First-principles data

| Formula | Space group | Case | Theory | Remark | Vacuum work function [eV] |
|---|---|---|---|---|---|
| Ba2As | Fm-3m | (110) surface, 16.4 Å film | WC | - | 2.33 |
| Ru2RhAl3 | P4/mmm | (110) surface, 4.2 Å film | WC | - | 4.71 |
| Ag4Cu | I4/m | (101) surface, 10.0 Å film | HSE12 | - | 3.83 |
| Y4Ge2N | I4/mmm | (001) surface, 15.1 Å film | optB88-vdW | - | 2.95 |
| Sc5S2 | C2/c | (001) surface, 12.4 Å film | HSE12s | - | 3.38 |
| Mg3HfPd4 | P4/mmm | (110) surface, 9.2 Å film | DFT (PBEsol) | - | 4.07 |
| (0001) CoPd surface | R-3m, no. 166 | 8.4 Å film | HSE06 hybrid DFT | doubtful: the run may have ended in a false, metastable or unconverged electronic or spin state | 4.65 |
| (100) TiV5 surface | Cmmm, no. 65 | 4.3 Å film | HSE06 hybrid DFT | - | 4.44 |
| Fe4PtNi | Pmmm | (110) surface, 4.2 Å film | DFT-LDA | - | 4.93 |
| Y2Rh2In | Immm | (010) surface, 5.8 Å film | HSE06 hybrid DFT | - | 3.60 |
| (110) Sc5IrNi4 surface | P4/mmm, no. 123 | 8.8 Å film | HSE06 hybrid DFT | - | 3.66 |
| (001) Co5Ni2 surface | C2/m, no. 12 | 5.4 Å film | HSE06 hybrid DFT | - | 4.29 |
| (001) Ta2WC3 surface | I4/mmm, no. 139 | 6.6 Å film | DFT (PBEsol) | - | 3.73 |
| (10-10) KAg2 surface | P6_3/mmc, no. 194 | 5.0 Å film | r2SCAN meta-GGA | - | 2.54 |
| (110) LaCoPdSb2 surface | P4/nmm, no. 129 | 9.0 Å film | r2SCAN+rVV10 | - | 4.18 |
| (110) CaSc4Pd5 surface | P4/mmm, no. 123 | 7.0 Å film | DFT (PBEsol) | - | 3.53 |
| SrPdAl3 | - | (100)-oriented film, about 13 Å thick, with Sn for the outermost Al | HISS | - | 4.03 |
| Rh2NiZn3 | P-3m1 | (10-10) surface, 10.8 Å film | DFT (PBEsol) | - | 4.68 |
| (001) InSn surface | Pmmn, no. 59 | 13.4 Å film | rev-vdW-DF2 | doubtful | 4.25 |
| Y2Pt2In | P4/mbm | (100) surface, 7.7 Å film | WC | - | 2.85 |
| (100) Mg5Au3 surface | I4/mcm, no. 140 | 10.6 Å film | DFT-LDA | - | 4.14 |
| MgTiAu4 | P4/mmm | (110) surface, 4.8 Å film | r2SCAN meta-GGA | - | 4.52 |
| Ti3RuZn2 | - | (101)-oriented film, about 9 Å thick ({310} on the underlying cubic axes), with Hf for the outermost Ti | HSE06 hybrid DFT | doubtful | 3.74 |
| (11-20) BaLaTe2 surface | R-3m, no. 166 | 11.6 Å film | rMS-RPBEl | - | 2.15 |